Calculated properties

compound  symmetry  system  theory  remark  result
Sr2Al6O11  Pnnm  holes  r2SCAN + SOC  The holes are so heavy that they may hop rather than move in bands, which the calculation assumes  Seebeck coefficient at 600 K (doping 1e+18 per cm³) 713 μV/K; Seebeck coefficient at 600 K (doping 1e+19 per cm³) 514 μV/K; Seebeck coefficient at 600 K (doping 1e+20 per cm³) 314 μV/K; Seebeck coefficient at 600 K (doping 1e+21 per cm³) 99 μV/K
ordered Mg0.5Hg0.5I  #166  -  r2SCAN+rVV10  -  field gradient Vzz (Hg) -0.70 ×10²¹ V/m²; field gradient's asymmetry (Hg) 0.00